Relaxed structures from a DFT study of N on Si's site near the interface of SiO2 on the polar faces of 4H-SiC

They can include metastable forms and reference structures, such as a clean host or a free molecule. Learned potentials proposed many of the starting structures, and made any amorphous part.

A periodic cell (C91H8NO63Si119, net moment 1 μB), relaxed in r2SCAN:
282
Lattice="11.0972 0 0 -0.4268 11.089 0 -0.8096 0.6209 25.9901" pbc="T T T"
C 4.065 4.668 0.515
C 4.932 1.637 0.643
C 8.326 9.215 0.623
C 10.872 0.149 0.745
C 7.959 1.076 0.737
C 3.222 7.623 0.652
C 2.323 10.563 0.746
C 1.891 2.412 0.753
C 10.002 3.083 0.795
C 7.019 3.875 0.796
C 0.899 5.341 0.754
C 6.394 6.834 0.818
C 0.184 8.296 0.797
C 5.325 9.82 0.778
C 9.013 6.125 0.974
Si 3.633 2.91 1.231
Si 2.735 5.87 1.182
Si 5.757 5.119 1.325
Si 4.969 8.083 1.349
Si 1.913 8.817 1.341
Si 9.98 9.525 1.344
Si 7.053 10.345 1.25
Si 1.47 0.678 1.365
Si 6.588 2.169 1.357
Si 0.595 3.595 1.386
Si 8.701 4.296 1.438
Si 4.04 11.036 1.35
Si 9.637 1.377 1.485
Si -0.293 6.632 1.477
N 7.827 7.023 1.48
C 7.862 7.228 3.041
C 2.748 5.835 3.13
C 1.471 0.662 3.249
C 6.592 2.132 3.242
C 3.619 2.888 3.161
C 5.72 5.082 3.211
C 4.885 8.058 3.215
C 1.909 8.797 3.227
C 10.002 9.514 3.232
C 7.04 10.303 3.174
C 4.037 11.024 3.231
C 9.606 1.376 3.323
C 0.619 3.602 3.263
C 8.732 4.319 3.292
C -0.216 6.564 3.307
Si 3.185 1.166 3.849
Si 2.341 4.115 3.822
Si 7.43 5.554 3.846
Si 4.449 6.325 3.822
Si 9.568 7.79 3.821
Si 6.612 8.545 3.759
Si 6.173 0.407 3.855
Si 0.212 1.884 3.914
Si 8.297 2.601 3.901
Si 5.305 3.362 3.85
Si 10.444 4.829 3.898
Si 1.501 7.066 3.854
Si 3.612 9.297 3.855
Si 0.618 10.017 3.865
Si 8.73 10.738 3.88
C 6.172 0.397 5.748
C 5.313 3.362 5.748
C 2.344 4.112 5.734
C 7.442 5.583 5.736
C 4.453 6.327 5.723
C 1.494 7.063 5.746
C 9.564 7.79 5.724
C 6.61 8.535 5.684
C 3.186 1.158 5.754
C 0.202 1.884 5.79
C 8.296 2.611 5.777
C 10.444 4.834 5.771
C 3.612 9.29 5.75
C 0.622 10.015 5.763
C 8.728 10.744 5.763
Si 4.895 8.051 6.348
Si 1.482 0.654 6.398
Si 9.582 1.379 6.385
Si 6.586 2.117 6.38
Si 3.612 2.877 6.387
Si 0.641 3.614 6.381
Si 8.728 4.344 6.37
Si 5.729 5.095 6.357
Si 2.762 5.832 6.381
Si -0.223 6.568 6.354
Si 7.865 7.31 6.351
Si 1.91 8.787 6.383
Si 10.006 9.515 6.377
Si 7.022 10.255 6.372
Si 4.039 11.011 6.385
C 8.73 4.346 8.247
C 5.728 5.099 8.241
C -0.216 6.575 8.235
C 7.864 7.32 8.228
C 1.48 0.658 8.288
C 9.579 1.378 8.256
C 6.581 2.113 8.261
C 3.613 2.874 8.286
C 0.645 3.617 8.258
C 2.76 5.832 8.278
C 4.894 8.054 8.251
C 1.909 8.788 8.274
C 10.011 9.52 8.267
C 7.016 10.262 8.271
C 4.036 11.009 8.283
Si 6.993 3.846 8.839
Si 9.162 6.104 8.825
Si 7.875 0.902 8.911
Si 4.883 1.64 8.94
Si 1.91 2.39 8.926
Si 10.039 3.095 8.851
Si 4.034 4.598 8.918
Si 1.052 5.339 8.906
Si 6.167 6.821 8.884
Si 3.193 7.557 8.91
Si 0.199 8.291 8.896
Si 8.298 9.033 8.897
Si 5.312 9.772 8.915
Si 2.333 10.513 8.915
Si -0.663 11.252 8.904
C 10.051 3.086 10.713
C 6.985 3.839 10.69
C 9.162 6.111 10.675
C 7.878 0.911 10.824
C 1.908 2.401 10.832
C 4.038 4.601 10.826
C 1.051 5.336 10.819
C 6.167 6.821 10.784
C 3.196 7.56 10.819
C 0.195 8.287 10.789
C 8.297 9.036 10.795
C 5.312 9.775 10.823
C 2.329 10.516 10.804
C -0.667 11.263 10.797
C 4.88 1.641 10.87
Si 8.732 4.346 11.108
Si 1.473 0.666 11.413
Si 5.772 5.084 11.394
Si -0.258 6.554 11.401
Si 7.882 7.291 11.393
Si 1.898 8.791 11.421
Si 10.014 9.533 11.4
Si 7.021 10.27 11.444
Si 9.588 1.415 11.454
Si 6.607 2.154 11.454
Si 3.601 2.893 11.505
Si 0.604 3.614 11.459
Si 2.765 5.836 11.457
Si 4.903 8.052 11.466
Si 4.024 10.989 11.482
C 8.739 4.332 12.832
C 1.477 0.669 13.27
C 5.815 5.074 13.275
C -0.285 6.528 13.306
C 7.901 7.264 13.292
C 1.879 8.789 13.298
C 10.016 9.551 13.271
C 7.021 10.273 13.336
C 9.585 1.445 13.434
C 6.62 2.17 13.388
C 0.566 3.62 13.415
C 2.783 5.852 13.365
C 4.92 8.048 13.411
C 4.021 10.973 13.405
C 3.583 2.913 13.47
Si 7.636 5.431 13.808
Si 8.356 2.872 13.89
Si 10.196 4.786 13.861
Si 4.554 6.292 13.93
Si 1.421 7.066 13.905
Si 9.596 7.809 13.859
Si 0.618 10.038 13.893
Si 8.73 10.771 13.938
Si 6.169 0.423 13.974
Si 3.164 1.139 13.969
Si 0.226 1.867 13.997
Si 5.349 3.406 13.97
Si 6.663 8.521 13.975
Si 3.557 9.21 14.038
Si 2.247 4.189 14.053
C 8.72 4.4 15.158
H 1.262 7.141 15.352
O 9.538 7.943 15.491
O 0.669 10.207 15.541
O 6.054 0.44 15.591
O 2.957 1.018 15.602
O 5.513 3.62 15.603
O 4.791 6.159 15.561
O 6.99 8.562 15.61
O 8.736 10.517 15.572
O 0.43 1.656 15.659
O 1.992 4.479 15.671
O 3.328 8.941 15.657
Si 8.489 9.008 16.145
Si 1.529 0.54 16.23
H 8.7 4.442 16.244
Si 5.187 4.91 16.529
H 10.394 1.765 17.082
Si 2.4 5.132 17.109
O 2.452 6.749 17.104
Si 3.084 8.247 17.12
Si 6.211 0.767 17.152
O 7.436 1.808 17.317
O 3.881 4.562 17.418
O 4.871 1.479 17.746
O 6.277 5.286 17.657
O 8.762 8.966 17.714
O 4.548 8.189 17.792
O 1.216 11.504 17.832
O 10.008 1.545 17.942
O 6.072 10.427 17.879
O 2.091 9.107 18.071
O 1.5 4.593 18.341
Si 8.602 2.171 18.38
O 8.73 3.792 18.528
Si 5.58 9.081 18.646
O 8.958 6.493 18.716
Si 1.474 10.326 18.944
Si 8.398 8 18.956
O 6.785 8.085 19.057
Si 4.552 2.234 19.151
O 2.995 2.635 19.317
Si 5.887 5.05 19.255
O 5.497 3.494 19.419
Si 8.707 5.09 19.501
Si 1.874 3.732 19.679
H 4.833 5.945 19.722
O 0.068 10.009 19.663
O 8.158 1.466 19.767
O 4.847 9.559 19.99
O 7.228 5.248 20.143
O 0.523 3.015 20.216
O 2.501 10.683 20.165
O 4.973 1.17 20.283
O 9.056 8.591 20.295
O 9.795 4.88 20.674
Si 4.051 10.777 20.669
Si -1.002 9.702 20.837
O 2.396 4.706 20.9
Si 8.66 1.177 21.27
Si -0.522 3.61 21.32
O 9.251 11.003 21.298
O 9.51 2.484 21.736
O 0.941 6.692 21.833
O -0.232 9.062 22.114
O 7.333 0.946 22.184
Si 1.62 5.268 22.219
O 4.49 10.693 22.224
O 0.403 4.207 22.536
Si 0.15 7.681 22.841
Si 5.609 11.547 23.05
O 9.86 6.954 23.342
O 2.552 5.555 23.518
O 5.23 1.617 23.808
O 1.18 7.93 24.08
O 4.109 3.735 24.242
O 8.741 4.559 24.154
O 9.772 2.118 24.327
O 6.742 8.293 24.252
O 2.409 10.115 24.339
O 8.719 10.462 24.262
O 6.145 10.671 24.275
O 0.014 11.296 24.316
O 2.643 1.59 24.358
O 5.125 6.017 24.367
O 4.031 8.204 24.422
Si 3.702 5.219 24.622
Si 9.447 5.991 24.572
Si 4.087 2.228 24.745
Si 2.492 8.567 24.801
Si 7.342 9.739 24.814
Si 10.067 0.601 24.864
Si 5.459 7.527 24.89
Si 1.514 11.327 24.891
Si 8.776 3.181 25.055
O 7.44 2.179 25.327
O -0.206 5.762 25.322
O 8.371 6.815 25.524
H 0.998 3.038 25.647
H 6.252 4.491 25.693
H -0.648 8.849 25.692
H 4.487 10.438 25.676

A periodic cell (C91H8NO63Si119, charge +3), relaxed in r2SCAN:
282
Lattice="11.0972 0 0 -0.4268 11.089 0 -0.8096 0.6209 25.9901" pbc="T T T"
C 4.089 4.667 0.514
C 4.918 1.636 0.646
C 3.185 7.621 0.629
C 7.96 1.019 0.708
C 1.885 2.371 0.745
C 0.967 5.267 0.684
C 9.382 5.887 0.698
C 2.311 10.559 0.747
C 10.819 0.062 0.773
C 10.017 3.01 0.756
C 7.032 3.878 0.764
C 6.343 6.963 0.815
C 0.192 8.289 0.783
C 8.174 8.819 0.816
C 5.281 9.828 0.781
Si 3.627 2.905 1.239
Si 2.765 5.862 1.174
Si 6.575 2.159 1.341
Si 5.783 5.152 1.32
Si 1.905 8.83 1.341
Si 6.989 10.32 1.284
Si 1.446 0.645 1.377
Si 0.598 3.553 1.372
Si 8.727 4.241 1.381
Si -0.175 6.618 1.437
N 7.657 7.511 1.449
Si 4.868 8.118 1.355
Si 9.954 9.445 1.403
Si 4.009 11.058 1.365
Si 9.625 1.334 1.489
C 7.811 7.369 3.002
C 2.731 5.847 3.117
C 6.583 2.156 3.223
C 3.607 2.903 3.16
C 0.607 3.611 3.244
C 8.728 4.362 3.232
C 5.709 5.112 3.191
C 4.852 8.084 3.218
C 1.889 8.811 3.224
C 7.016 10.329 3.184
C 4.018 11.043 3.239
C 1.455 0.671 3.253
C 9.588 1.393 3.319
C -0.237 6.575 3.265
C 9.991 9.53 3.259
Si 5.293 3.387 3.842
Si 2.326 4.129 3.82
Si 7.416 5.612 3.779
Si 4.426 6.348 3.824
Si 9.553 7.819 3.823
Si 6.547 8.607 3.818
Si 6.145 0.446 3.866
Si 3.167 1.187 3.86
Si 0.197 1.899 3.916
Si 8.282 2.636 3.886
Si 10.434 4.844 3.876
Si 1.485 7.084 3.854
Si 3.58 9.324 3.874
Si 0.61 10.035 3.883
Si 8.711 10.764 3.899
C 6.156 0.424 5.749
C 5.302 3.387 5.734
C 2.329 4.131 5.727
C 10.432 4.854 5.748
C 7.434 5.626 5.684
C 4.435 6.35 5.717
C 1.476 7.081 5.738
C 9.549 7.808 5.716
C 6.58 8.569 5.707
C 3.171 1.179 5.756
C 0.188 1.903 5.787
C 8.283 2.643 5.759
C 3.592 9.312 5.757
C 0.608 10.035 5.769
C 8.71 10.765 5.77
Si 5.72 5.122 6.341
Si 1.468 0.675 6.406
Si 9.567 1.407 6.386
Si 6.574 2.146 6.38
Si 3.6 2.899 6.388
Si 0.626 3.634 6.379
Si 8.715 4.376 6.351
Si 2.745 5.848 6.382
Si -0.237 6.584 6.353
Si 7.85 7.335 6.35
Si 4.869 8.071 6.366
Si 1.892 8.804 6.394
Si 9.993 9.535 6.384
Si 7.004 10.287 6.392
Si 4.023 11.034 6.396
C 8.715 4.371 8.229
C 5.72 5.122 8.225
C -0.229 6.594 8.23
C 7.849 7.341 8.222
C 1.467 0.679 8.291
C 9.564 1.401 8.256
C 6.569 2.134 8.257
C 3.602 2.895 8.282
C 0.631 3.638 8.256
C 2.747 5.851 8.274
C 4.877 8.073 8.257
C 1.896 8.805 8.278
C 9.997 9.54 8.268
C 7.001 10.285 8.279
C 4.023 11.029 8.287
Si 6.982 3.866 8.835
Si 9.151 6.124 8.823
Si 7.864 0.924 8.921
Si 4.872 1.659 8.947
Si 1.899 2.409 8.931
Si 10.026 3.117 8.852
Si 4.026 4.616 8.917
Si 1.042 5.356 8.912
Si 6.155 6.838 8.888
Si 3.179 7.573 8.921
Si 0.187 8.307 8.903
Si 8.287 9.052 8.905
Si 5.298 9.79 8.927
Si 2.321 10.53 8.923
Si -0.674 11.272 8.911
C 10.041 3.103 10.717
C 6.973 3.857 10.684
C 9.151 6.13 10.671
C 7.868 0.929 10.827
C 1.897 2.42 10.833
C 4.029 4.619 10.822
C 1.041 5.353 10.819
C 6.156 6.838 10.781
C 3.184 7.577 10.823
C 0.183 8.304 10.79
C 8.286 9.053 10.796
C 5.3 9.791 10.828
C 2.317 10.533 10.808
C -0.679 11.283 10.799
C 4.869 1.659 10.87
Si 8.711 4.374 11.113
Si 1.459 0.688 11.426
Si 5.757 5.105 11.401
Si -0.271 6.572 11.412
Si 7.867 7.311 11.401
Si 1.884 8.811 11.436
Si 10 9.554 11.413
Si 9.573 1.435 11.473
Si 6.593 2.175 11.466
Si 3.589 2.914 11.517
Si 0.591 3.635 11.476
Si 2.752 5.855 11.471
Si 4.89 8.071 11.481
Si 7.007 10.289 11.458
Si 4.01 11.008 11.498
C 8.744 4.333 12.836
C 1.472 0.683 13.276
C 5.815 5.081 13.275
C -0.29 6.537 13.309
C 7.898 7.271 13.291
C 1.873 8.8 13.305
C 10.012 9.562 13.277
C 7.016 10.282 13.34
C 9.58 1.454 13.443
C 6.615 2.18 13.391
C 0.562 3.63 13.421
C 2.78 5.863 13.372
C 4.917 8.057 13.415
C 4.015 10.983 13.413
C 3.579 2.927 13.471
Si 7.628 5.445 13.822
Si 8.345 2.885 13.908
Si 10.188 4.802 13.878
Si 4.549 6.304 13.95
Si 1.412 7.08 13.924
Si 9.588 7.823 13.873
Si 0.61 10.054 13.913
Si 6.161 0.435 13.994
Si 3.156 1.156 13.986
Si 0.219 1.881 14.025
Si 5.342 3.419 13.987
Si 6.655 8.533 13.99
Si 8.721 10.782 13.96
Si 2.238 4.205 14.074
Si 3.548 9.22 14.063
C 8.705 4.418 15.164
H 1.249 7.151 15.369
O 9.532 7.952 15.497
O 6.058 0.448 15.602
O 2.955 1.037 15.61
O 5.516 3.63 15.61
O 4.799 6.162 15.568
O 6.988 8.565 15.613
O 0.669 10.223 15.552
O 8.73 10.522 15.584
O 0.428 1.667 15.675
O 1.979 4.488 15.681
O 3.323 8.935 15.668
Si 8.484 9.012 16.166
Si 1.532 0.554 16.255
H 8.68 4.46 16.25
Si 5.187 4.914 16.551
Si 2.393 5.131 17.129
O 2.437 6.747 17.108
Si 3.081 8.242 17.143
Si 6.229 0.736 17.177
H 10.407 1.756 17.178
O 7.451 1.776 17.347
O 3.874 4.561 17.42
O 6.279 5.28 17.674
O 8.763 8.957 17.727
O 4.888 1.423 17.787
O 4.547 8.169 17.801
O 1.234 11.514 17.849
O 6.1 10.382 17.863
O 10.008 1.5 18.02
O 2.093 9.112 18.083
Si 8.598 2.144 18.429
O 1.502 4.571 18.357
O 8.733 3.767 18.542
Si 5.591 9.053 18.65
O 8.966 6.479 18.723
Si 8.401 7.982 18.965
Si 1.489 10.332 18.963
O 6.789 8.053 19.066
Si 4.567 2.202 19.179
O 3.001 2.585 19.301
Si 5.89 5.034 19.275
O 5.498 3.476 19.424
Si 8.709 5.074 19.503
Si 1.894 3.685 19.673
H 4.834 5.926 19.746
O 0.067 10.038 19.663
O 8.136 1.455 19.827
O 4.868 9.556 19.991
O 0.54 2.99 20.236
O 7.235 5.228 20.158
O 2.516 10.663 20.195
O 4.977 1.165 20.347
O 9.06 8.592 20.299
O 9.805 4.869 20.673
Si 4.071 10.756 20.689
Si -0.999 9.708 20.824
O 2.455 4.63 20.902
Si 8.672 1.166 21.315
Si -0.511 3.603 21.313
O 9.258 10.987 21.359
O 9.527 2.479 21.767
O 1.095 6.706 21.754
O -0.202 9.05 22.086
Si 1.675 5.246 22.177
O 4.539 10.63 22.248
O 7.377 0.909 22.293
O 0.408 4.249 22.527
Si 0.243 7.662 22.733
Si 5.636 11.47 23.1
O 9.993 6.819 23.182
O 2.566 5.517 23.519
O 5.225 1.495 23.903
O 1.187 7.915 24.044
O 8.864 4.416 24.065
O 4.151 3.696 24.242
O 9.757 1.967 24.32
O 6.782 8.138 24.286
O 2.427 10.119 24.343
O 6.161 10.561 24.347
O -0.006 11.181 24.346
O 2.602 1.593 24.365
Si 9.66 5.81 24.364
O 5.121 5.987 24.418
O 4.015 8.194 24.372
O 8.703 10.287 24.475
Si 3.701 5.172 24.614
Si 4.069 2.192 24.744
Si 2.48 8.562 24.763
Si 5.403 7.51 24.873
Si 7.3 9.574 24.884
Si 1.503 11.31 24.885
Si 9.634 11.573 24.906
Si 8.8 3.075 25.016
O 7.428 2.123 25.317
O -0.071 5.683 25.266
O 8.601 6.651 25.378
H 0.998 3.002 25.639
H 6.243 4.486 25.66
H -0.642 8.868 25.679
H 4.443 10.458 25.679

A periodic cell (C91H8NO63Si119, charge +4, net moment 1 μB), relaxed in r2SCAN:
282
Lattice="11.0972 0 0 -0.4268 11.089 0 -0.8096 0.6209 25.9901" pbc="T T T"
C 4.091 4.666 0.515
C 4.922 1.637 0.642
C 3.18 7.619 0.62
C 7.964 1.022 0.698
C 1.892 2.362 0.741
C 10.03 2.982 0.741
C 0.969 5.242 0.655
C 9.486 5.803 0.651
C 2.316 10.558 0.742
C 10.823 0.05 0.772
C 7.041 3.885 0.756
C 6.351 6.978 0.824
C 0.193 8.291 0.775
C 8.162 8.808 0.827
C 5.281 9.828 0.773
Si 3.63 2.902 1.239
Si 2.771 5.862 1.175
Si 6.575 2.164 1.338
Si 5.785 5.151 1.325
Si 1.906 8.835 1.337
Si 6.976 10.343 1.284
Si 1.451 0.64 1.376
Si 0.603 3.534 1.365
Si 8.746 4.21 1.371
Si -0.155 6.625 1.433
Si 4.846 8.13 1.357
Si 9.957 9.444 1.412
Si 4.008 11.063 1.363
Si 9.631 1.32 1.485
N 7.572 7.598 1.487
C 7.804 7.377 2.98
C 2.728 5.848 3.112
C 6.584 2.157 3.218
C 3.607 2.903 3.158
C 0.607 3.611 3.235
C 8.731 4.363 3.219
C 5.706 5.112 3.188
C 4.851 8.085 3.214
C 1.889 8.812 3.22
C 7.017 10.33 3.179
C 4.02 11.043 3.236
C 1.457 0.671 3.251
C 9.588 1.393 3.314
C -0.238 6.575 3.256
C 9.992 9.533 3.26
Si 5.292 3.386 3.841
Si 2.326 4.127 3.817
Si 7.412 5.607 3.771
Si 4.424 6.347 3.823
Si 9.556 7.825 3.82
Si 6.533 8.622 3.828
Si 6.144 0.451 3.867
Si 3.167 1.188 3.859
Si 0.198 1.898 3.914
Si 8.283 2.636 3.883
Si 10.436 4.842 3.871
Si 1.486 7.086 3.853
Si 3.576 9.327 3.874
Si 0.612 10.038 3.884
Si 8.712 10.767 3.901
C 6.156 0.427 5.747
C 5.301 3.388 5.731
C 2.328 4.132 5.723
C 10.432 4.856 5.742
C 7.434 5.628 5.674
C 4.434 6.351 5.713
C 1.475 7.082 5.735
C 9.548 7.809 5.709
C 6.578 8.572 5.707
C 3.17 1.18 5.754
C 0.188 1.905 5.784
C 8.283 2.645 5.754
C 3.591 9.313 5.755
C 0.608 10.036 5.767
C 8.709 10.768 5.769
Si 8.715 4.379 6.345
Si 5.719 5.124 6.336
Si -0.238 6.585 6.349
Si 7.849 7.336 6.345
Si 1.468 0.677 6.405
Si 9.567 1.411 6.385
Si 6.574 2.149 6.377
Si 3.6 2.9 6.386
Si 0.625 3.636 6.376
Si 2.744 5.849 6.379
Si 4.865 8.072 6.366
Si 1.891 8.806 6.393
Si 9.993 9.538 6.382
Si 7.004 10.291 6.392
Si 4.022 11.036 6.395
C 8.714 4.374 8.225
C 5.72 5.124 8.221
C -0.229 6.595 8.226
C 7.849 7.343 8.217
C 1.467 0.68 8.289
C 9.564 1.403 8.255
C 6.57 2.136 8.255
C 3.601 2.896 8.28
C 0.63 3.64 8.255
C 2.747 5.853 8.271
C 4.877 8.074 8.254
C 1.896 8.806 8.276
C 9.997 9.541 8.265
C 7.001 10.287 8.277
C 4.023 11.031 8.284
Si 10.024 3.121 8.85
Si 6.981 3.868 8.83
Si 9.151 6.126 8.818
Si 7.864 0.925 8.919
Si 4.872 1.66 8.944
Si 1.899 2.41 8.929
Si 4.025 4.618 8.913
Si 1.042 5.358 8.909
Si 6.155 6.84 8.882
Si 3.179 7.574 8.918
Si 0.188 8.309 8.899
Si 8.287 9.053 8.9
Si 5.298 9.792 8.924
Si 2.322 10.531 8.921
Si -0.673 11.273 8.908
C 10.042 3.103 10.722
C 6.972 3.858 10.681
C 9.152 6.132 10.667
C 7.868 0.93 10.825
C 1.897 2.421 10.831
C 4.029 4.621 10.819
C 1.042 5.354 10.818
C 6.157 6.84 10.777
C 3.185 7.578 10.821
C 0.183 8.305 10.787
C 8.286 9.054 10.792
C 5.3 9.793 10.825
C 2.318 10.533 10.806
C -0.679 11.284 10.798
C 4.869 1.66 10.868
Si 8.702 4.383 11.107
Si 1.458 0.69 11.425
Si 5.755 5.109 11.397
Si -0.271 6.574 11.411
Si 7.865 7.315 11.396
Si 1.883 8.812 11.435
Si 9.999 9.555 11.412
Si 9.572 1.435 11.476
Si 6.593 2.176 11.465
Si 3.59 2.917 11.517
Si 0.593 3.638 11.479
Si 2.752 5.857 11.47
Si 4.889 8.073 11.479
Si 7.007 10.291 11.456
Si 4.01 11.01 11.497
C 8.759 4.319 12.832
C 1.475 0.682 13.275
C 5.823 5.078 13.27
C -0.287 6.535 13.307
C 7.903 7.266 13.285
C 1.875 8.798 13.303
C 10.015 9.56 13.275
C 7.02 10.279 13.337
C 9.584 1.45 13.443
C 6.619 2.178 13.389
C 0.567 3.629 13.421
C 2.784 5.862 13.371
C 4.921 8.055 13.411
C 4.018 10.98 13.412
C 3.583 2.927 13.47
Si 7.627 5.448 13.822
Si 8.346 2.881 13.911
Si 10.193 4.803 13.88
Si 1.414 7.081 13.928
Si 9.591 7.822 13.875
Si 0.612 10.055 13.916
Si 6.163 0.434 13.997
Si 3.159 1.157 13.989
Si 0.222 1.88 14.031
Si 5.344 3.419 13.991
Si 4.55 6.305 13.952
Si 6.656 8.534 13.992
Si 8.722 10.78 13.964
Si 2.24 4.206 14.08
Si 3.549 9.22 14.067
C 8.702 4.422 15.156
H 1.248 7.15 15.372
O 9.534 7.949 15.496
O 6.064 0.444 15.602
O 2.958 1.035 15.61
O 5.525 3.631 15.609
O 4.808 6.16 15.565
O 6.992 8.561 15.611
O 0.671 10.225 15.552
O 8.732 10.519 15.585
O 0.433 1.667 15.676
O 1.976 4.489 15.682
O 3.323 8.93 15.667
H 8.672 4.468 16.243
Si 8.486 9.009 16.171
Si 1.536 0.553 16.259
Si 5.192 4.914 16.555
Si 2.395 5.13 17.134
O 2.44 6.745 17.105
Si 3.084 8.239 17.146
Si 6.238 0.73 17.18
H 10.424 1.762 17.201
O 7.463 1.769 17.343
O 3.877 4.558 17.415
O 6.283 5.281 17.676
O 8.766 8.955 17.729
O 4.898 1.42 17.786
O 4.553 8.165 17.796
O 1.665 0.426 17.851
O 6.109 10.375 17.862
O 10.015 1.493 18.033
O 2.097 9.112 18.082
Si 8.604 2.142 18.43
O 1.507 4.567 18.362
O 8.74 3.766 18.533
Si 5.595 9.047 18.649
O 8.972 6.478 18.719
Si 8.404 7.978 18.967
Si 1.491 10.331 18.964
O 6.792 8.046 19.066
Si 4.575 2.198 19.178
O 3.008 2.576 19.295
Si 5.896 5.032 19.279
O 5.504 3.474 19.423
Si 8.716 5.072 19.497
Si 1.904 3.676 19.673
O 0.066 10.037 19.656
O 8.135 1.46 19.83
H 4.841 5.923 19.751
O 4.869 9.55 19.988
O 0.552 2.984 20.244
O 7.245 5.222 20.157
O 2.516 10.66 20.197
O 4.983 1.16 20.346
O 9.06 8.591 20.302
O 9.814 4.868 20.665
Si 4.073 10.752 20.684
Si -0.999 9.711 20.818
O 2.471 4.617 20.905
Si 8.677 1.169 21.315
Si -0.505 3.604 21.309
O 9.261 10.988 21.361
O 1.132 6.715 21.737
O 9.534 2.481 21.768
O -0.194 9.053 22.078
Si 1.691 5.249 22.168
O 4.541 10.625 22.245
O 7.384 0.91 22.3
O 0.408 4.269 22.527
Si 0.267 7.665 22.706
O 10.026 6.798 23.146
Si 5.637 11.466 23.091
O 2.575 5.519 23.518
O 5.228 1.484 23.909
O 8.897 4.379 24.035
O 1.196 7.917 24.032
O 4.163 3.697 24.242
O 9.757 1.933 24.309
Si 9.721 5.757 24.301
O 6.806 8.114 24.305
O 2.441 10.123 24.341
O 6.16 10.545 24.338
O 0 11.158 24.346
O 2.601 1.597 24.363
O 5.127 5.988 24.442
O 4.026 8.201 24.371
O 8.709 10.258 24.498
Si 3.704 5.17 24.613
Si 4.071 2.191 24.738
Si 2.486 8.565 24.751
Si 5.407 7.515 24.873
Si 7.294 9.566 24.883
Si 1.509 11.31 24.878
Si 9.642 11.55 24.907
Si 8.809 3.049 25
O -0.031 5.666 25.246
O 7.426 2.117 25.311
O 8.678 6.595 25.355
H 1.008 2.993 25.634
H 6.246 4.486 25.653
H -0.639 8.871 25.671
H 4.436 10.464 25.672
